Compound & Space group & System & Functional & Remark & ΔE$_{sub}$ [eV] \\
\hline
monazite-type calcium sulfate & - & substitutional vanadium on the sulfur site, 1 of 4 replaced & PBEsol & - & -0.37 \\
Co$_{3}$Ti$_{2}$Sc & No. 123 & $\mathrm{Ir_{Co}}$ defect (13-fold site), 1 of 12 replaced & MACE-MPA-0 (machine-learned potential) & - & -1.19 \\
Zr7C2N5 & P-1 & S substituting for N (site 1 of 3), 1 in 10 & SevenNet-0 (machine-learned potential) & - & 1.33 \\
Ag$_{5}$Pt$_{3}$ & No. 166 & $\mathrm{Cd_{Ag}}$ defect (site 1 of 3), 1 of 20 replaced & PET-OMat-S (machine-learned potential) & - & -0.59 \\
Al$_{2}$CuIr & No. 67 & $\mathrm{Sn_{Al}}$ defect (12-fold site), 1 of 24 replaced & vdW-DF3-opt1 & doubtful: it includes the strain energy of another functional's geometry & 2.42 \\
TaSiC$_{2}$ & No. 8 & $\mathrm{Ga_{Si}}$ defect (site 1 of 2), 1 of 12 replaced & OFR2 & doubtful: it includes the strain energy of another functional's geometry & 0.45 \\
Ta$_{2}$LaN$_{4}$ & No. 63 & $\mathrm{Hf_{La}}$ defect, 1 of 6 replaced & MACE-MPA-0 (machine-learned potential) & - & 0.59 \\
Sn$_{4}$Ir$_{4}$In$_{2}$Ba & No. 121 & $\mathrm{Ga_{Sn}}$ defect, 1 of 12 replaced & r2SCAN+rVV10+SOC & doubtful: it includes the strain energy of another functional's geometry & 0.34 \\